{"formula": "polar orthorhombic (Pca21) Hf0.5Zr0.5O2 with Sr on 6.25% of the cation sites and compensating vacancies on 3.12% of the O sites", "case": "(111) film at 0% biaxial strain, one quasi-random Hf15Zr15Sr2O62 cell, uniform polarization reversal with the polar and spacer layers swapping roles", "xc": "r2SCAN+rVV10", "remark": "not checked against measurements", "switching barrier [meV per formula unit]": 59.5, "energy of the reversed state relative to the start, with the dopants left in place [meV per formula unit]": 55.3, "spontaneous polarization (half the charge switched along c) [μC/cm²]": 43.4, "spontaneous polarization (normal to the film) [μC/cm²]": 25.2}
{"formula": "Hf0.5Zr0.5O2 (polar orthorhombic, No. 29) doped with Zn and W on 6.25% and 6.25% of the cation sites respectively", "case": "zero stress, single Hf14Zr14Zn2W2O64 SQS, lowest-energy unconstrained switching path found, 32 f.u. reversed", "xc": "DFT (LDA)", "remark": "not checked against measurements", "switching barrier [meV per formula unit]": 24.0}
{"formula": "polar orthorhombic (Pca21) Hf0.5Zr0.5O2 with Mg on 3.12% of the cation sites and Ta on 6.25% of the cation sites", "case": "stress-free, one quasi-random Zr15Hf14Ta2MgO64 cell, uniform polarization reversal through the tetragonal structure", "xc": "DFT-r2SCAN", "remark": "not checked against measurements", "switching barrier [meV per formula unit]": 56.7, "energy of the reversed state relative to the start, with the dopants left in place [meV per formula unit]": -1.2, "spontaneous polarization (half the charge switched along c) [μC/cm²]": 51.6}
{"formula": "wurtzite AlN with Mg on 25% of the cation sites and Sn on 25% of the cation sites", "case": "stress-free, one quasi-random Al24Mg12Sn12N48 cell, uniform polarization reversal through the layered hexagonal structure", "xc": "HSE06 on r2SCAN+rVV10 geometries", "remark": "not checked against measurements", "switching barrier [meV per formula unit]": 209.0}
{"formula": "polar orthorhombic (Pca21) HfO2 with La on 6.25% of the cation sites and compensating vacancies on 1.56% of the O sites", "case": "(001) thin film, in-plane biaxial strain +2%, one Hf30La2O63 quasirandom supercell, homogeneous ferroelectric switching with the path passing through the tetragonal polymorph", "xc": "HSE06 on r2SCAN+rVV10 geometries", "remark": "not checked against measurements; the tetragonal structure is no minimum here, so the path may pass by others", "switching barrier [meV per formula unit]": 50.3}
{"formula": "wurtzite Al0.67Sc0.33N with 16.7% Y on the cation sublattice", "case": "(0001) film with εxx = εyy = -3% in the film plane, one Al24Sc16Y8N48 SQS supercell, all dipoles reversed together via the layered hexagonal structure", "xc": "DFT-PBEsol", "remark": "not checked against measurements", "switching barrier [meV per formula unit]": 270.3, "energy of the reversed state relative to the start, with the dopants left in place [meV per formula unit]": -0.5}
{"formula": "wurtzite AlN with Ca on 16.7% of the cation sites and Ge on 16.7% of the cation sites", "case": "stress-free, one quasi-random Al32Ca8Ge8N48 cell, uniform polarization reversal through the layered hexagonal structure", "xc": "r2SCAN+rVV10", "remark": "not checked against measurements", "switching barrier [meV per formula unit]": 299.3, "energy of the reversed state relative to the start, with the dopants left in place [meV per formula unit]": -10.7, "spontaneous polarization (half the charge switched along c) [μC/cm²]": 126.0}
{"formula": "Si-doped polar orthorhombic Hf0.75Zr0.25O2 (Pca2₁) with Si on 3.12% of cation sites", "case": "stress-free cell, one SQS of composition Hf23Zr8SiO64, uniform +P to -P reversal, polar ↔ spacer layers", "xc": "r2SCAN+rVV10", "remark": "not checked against measurements; another path to the same state is lower", "switching barrier [meV per formula unit]": 66.3}
{"formula": "HfO2 (polar orthorhombic, No. 29) doped with Ca and Nb on 3.12% and 6.25% of the cation sites respectively", "case": "cell relaxed to zero stress, single Hf29Nb2CaO64 SQS, all units switched together through Pbcm, oxygen penetrating the cation planes", "xc": "r2SCAN+rVV10", "remark": "not checked against measurements", "switching barrier [meV per formula unit]": 158.9, "energy of the reversed state relative to the start, with the dopants left in place [meV per formula unit]": -0.6, "spontaneous polarization (half the charge switched along c) [μC/cm²]": 67.6}
{"formula": "wurtzite GaN with 4.17% Sr and 4.17% Ti on the cation sublattice", "case": "zero stress, single Ga44Sr2Ti2N48 SQS, lowest-energy unconstrained switching path found, 48 f.u. reversed", "xc": "DFT (LDA)", "remark": "not checked against measurements", "switching barrier [meV per formula unit]": 104.1}
{"formula": "polar o-Hf0.5Zr0.5O2 co-doped with cation-site Sc (3.12%) and anion-site F (1.56%)", "case": "zero pressure, single Zr16Hf15ScO63F SQS realization, uniform (no nucleation or domain walls) switching through the tetragonal phase", "xc": "r2SCAN+rVV10", "remark": "not checked against measurements", "switching barrier [meV per formula unit]": 63.7, "energy of the reversed state relative to the start, with the dopants left in place [meV per formula unit]": 4.9, "spontaneous polarization (half the charge switched along c) [μC/cm²]": 52.5}
{"formula": "wurtzite GaN with Li on 8.33% of the cation sites and Si on 16.7% of the cation sites", "case": "stress-free, one quasi-random Ga36Si8Li4N48 cell, uniform polarization reversal through the layered hexagonal structure", "xc": "r2SCAN+rVV10", "remark": "not checked against measurements", "switching barrier [meV per formula unit]": 478.1, "energy of the reversed state relative to the start, with the dopants left in place [meV per formula unit]": -1.4, "spontaneous polarization (half the charge switched along c) [μC/cm²]": 139.2}